{"compound": "beta-Ga2O3", "space_group": "C2/m", "system": "W on Ga's site, octahedral Ga site, charge +3", "method": "PBEsol (partly with r2SCAN force constants) + T-matrix", "remark": "not checked against measurements; the defect's scattering is probably a little low; a charged defect's resonance can depend on the cell's size; the change in the bonds probably reaches beyond the atoms calculated", "lowest resonant phonon-scattering frequency (sharp or broad, from the scattering phase shifts) [THz]": 1.6}
{"compound": "3C-SiC", "space_group": "F-43m", "system": "Cl on C's site, charge +2, 1 unpaired electron", "method": "PBEsol (partly with r2SCAN force constants) + T-matrix", "remark": "not checked against measurements; the defect's scattering is probably a little low; a charged defect's resonance can depend on the cell's size; leaves out scattering by the defect's spin or reorientation; from a small supercell, whose images affect the defect strongly", "lowest resonant phonon-scattering frequency (sharp or broad, from the scattering phase shifts) [THz]": 6.1}
{"compound": "silicon-I", "system": "O on a lattice site, charge -1, 1 unpaired electron, O relaxed off the site, like an interstitial beside a vacancy", "method": "PBEsol (partly with r2SCAN force constants) + T-matrix", "remark": "not checked against measurements; leaves out scattering by the defect's spin or reorientation; from a small supercell, whose images affect the defect strongly; rough, as an atom is too loosely held to be harmonic; sensitive to a small gap between the defect's levels", "lowest resonant phonon-scattering frequency (sharp or broad, from the scattering phase shifts) [THz]": 2.2}
{"compound": "B1 magnesium oxide", "system": "C interstitial defect, charge +4", "method": "r2SCAN + T-matrix", "remark": "not checked against measurements; the defect's scattering is probably a little low; a charged defect's resonance can depend on the cell's size", "lowest resonant phonon-scattering frequency (sharp or broad, from the scattering phase shifts) [THz]": 4.5}
{"compound": "zinc-blende GaAs", "space_group": "F-43m", "system": "Bi on Ga's site, neutral", "method": "PBEsol (partly with r2SCAN force constants) + T-matrix", "remark": "not checked against measurements; from a small supercell, whose images affect the defect strongly", "lowest resonant phonon-scattering frequency (sharp or broad, from the scattering phase shifts) [THz]": 1.1}
{"compound": "zinc-blende Ge0.5Si0.5", "space_group": "F-43m, cubic", "system": "Er on the Si site, ordered model, charge +1, Er relaxed off the site", "method": "HSE06 (partly with r2SCAN force constants) + T-matrix", "remark": "not checked against measurements; rough, as its electronic state depends on the k-points; the real, disordered material conducts heat much less well", "lowest resonant phonon-scattering frequency (sharp or broad, from the scattering phase shifts) [THz]": 1.2}
{"compound": "cubic boron phosphide", "system": "Si interstitial defect, neutral", "method": "PBEsol (partly with r2SCAN force constants) + T-matrix", "remark": "not checked against measurements; from a small supercell, whose images affect the defect strongly", "lowest resonant phonon-scattering frequency (sharp or broad, from the scattering phase shifts) [THz]": 4.8}
{"compound": "rhombohedral indium gallium zinc oxide (ZnInGaO4)", "space_group": "R3m, rhombohedral", "system": "gallium monovacancy (V_Ga), ordered model, charge -3", "method": "r2SCAN + T-matrix", "remark": "not checked against measurements; the defect's scattering is probably a little low; a charged defect's resonance can depend on the cell's size; the real, disordered material conducts heat much less well; a lower structure may have been missed; this charge state may not be the stable one", "lowest resonant phonon-scattering frequency (sharp or broad, from the scattering phase shifts) [THz]": 2.2}
{"compound": "rutile SnO2", "space_group": "P42/mnm", "system": "N on O's site, charge -1", "method": "PBEsol (partly with r2SCAN force constants) + T-matrix", "remark": "not checked against measurements; the defect's scattering is probably a little low; a charged defect's resonance can depend on the cell's size", "lowest resonant phonon-scattering frequency (sharp or broad, from the scattering phase shifts) [THz]": 5.9}
{"compound": "C", "space_group": "Fd-3m", "system": "interstitial Na, charge -1", "method": "r2SCAN + T-matrix", "remark": "not checked against measurements", "lowest resonant phonon-scattering frequency (sharp or broad, from the scattering phase shifts) [THz]": 8.4}
{"compound": "cubic indium oxide", "system": "As on the O site, charge +3, As relaxed off the site, like an interstitial beside a vacancy", "method": "HSE06 (partly with r2SCAN force constants) + T-matrix", "remark": "not checked against measurements; the defect's scattering is probably a little low; a charged defect's resonance can depend on the cell's size", "lowest resonant phonon-scattering frequency (sharp or broad, from the scattering phase shifts) [THz]": 1.7}
{"compound": "zinc-blende InP", "space_group": "F-43m", "system": "Sn on P's site, charge -1", "method": "HSE06 (partly with r2SCAN force constants) + T-matrix", "remark": "not checked against measurements; the defect's scattering is probably a little low; a charged defect's resonance can depend on the cell's size", "lowest resonant phonon-scattering frequency (sharp or broad, from the scattering phase shifts) [THz]": 1.6}
{"compound": "diamond-cubic germanium", "system": "Ni on a lattice site, neutral", "method": "PBEsol (partly with r2SCAN force constants) + T-matrix", "remark": "not checked against measurements; rough, as its electronic state depends on the k-points; the host's gap nearly or wholly closes in this functional; rough, as an atom is too loosely held to be harmonic; the force constants are rough", "lowest resonant phonon-scattering frequency (sharp or broad, from the scattering phase shifts) [THz]": 0.70}
{"compound": "alpha-alumina", "space_group": "R-3c, rhombohedral", "system": "Bi on the Al site, charge +2", "method": "PBEsol (partly with r2SCAN force constants) + T-matrix", "remark": "not checked against measurements; the defect's scattering is probably a little low; a charged defect's resonance can depend on the cell's size", "lowest resonant phonon-scattering frequency (sharp or broad, from the scattering phase shifts) [THz]": 3.3}
{"compound": "cubic BAs", "space_group": "F-43m", "system": "Sb on B's site, charge +1, 1 unpaired electron", "method": "PBEsol (partly with r2SCAN force constants) + T-matrix", "remark": "not checked against measurements; leaves out scattering by the defect's spin or reorientation; from a small supercell, whose images affect the defect strongly", "lowest resonant phonon-scattering frequency (sharp or broad, from the scattering phase shifts) [THz]": 1.8}
{"compound": "rutile germanium dioxide", "system": "oxygen monovacancy (V_O), neutral", "method": "HSE06 (partly with r2SCAN force constants) + T-matrix", "remark": "not checked against measurements; a lower structure may have been missed; this charge state may not be the stable one", "lowest resonant phonon-scattering frequency (sharp or broad, from the scattering phase shifts) [THz]": 3.1}
{"compound": "wurtzite zinc oxide", "space_group": "P6_3mc, hexagonal", "system": "B on the O site, charge +3, B relaxed off the site, like an interstitial beside a vacancy", "method": "r2SCAN + T-matrix", "remark": "not checked against measurements; the defect's scattering is probably a little low; a charged defect's resonance can depend on the cell's size", "lowest resonant phonon-scattering frequency (sharp or broad, from the scattering phase shifts) [THz]": 1.7}
{"compound": "β-silicon nitride", "system": "Li interstitial defect, charge +1", "method": "PBEsol (partly with r2SCAN force constants) + T-matrix", "remark": "not checked against measurements; the defect's scattering is probably a little low; a charged defect's resonance can depend on the cell's size; this method makes the pure crystal's conductivity far too high; rough, as an atom is too loosely held to be harmonic", "lowest resonant phonon-scattering frequency (sharp or broad, from the scattering phase shifts) [THz]": 2.9}
{"compound": "wurtzite AlN", "space_group": "P63mc", "system": "interstitial Fe, charge +3, 1 unpaired electron", "method": "PBEsol (partly with r2SCAN force constants) + T-matrix", "remark": "not checked against measurements; the defect's scattering is probably a little low; a charged defect's resonance can depend on the cell's size; leaves out scattering by the defect's spin or reorientation", "lowest resonant phonon-scattering frequency (sharp or broad, from the scattering phase shifts) [THz]": 5.2}
{"compound": "B3 aluminum phosphide", "system": "Cl on the P site, charge +2", "method": "HSE06 (partly with r2SCAN force constants) + T-matrix", "remark": "not checked against measurements; the defect's scattering is probably a little low; a charged defect's resonance can depend on the cell's size", "lowest resonant phonon-scattering frequency (sharp or broad, from the scattering phase shifts) [THz]": 2.5}
{"compound": "B3 aluminum antimonide", "system": "C on the Sb site, charge -1", "method": "PBEsol (partly with r2SCAN force constants) + T-matrix", "remark": "not checked against measurements; the defect's scattering is probably a little low; a charged defect's resonance can depend on the cell's size", "lowest resonant phonon-scattering frequency (sharp or broad, from the scattering phase shifts) [THz]": 2.8}